First-principles data

formula & space group & method & net magnetic moment [μB/atom] \\
\hline
trigonal TiBe2C2 & P-3m1, trigonal & optB86b-vdW & 0.0 \\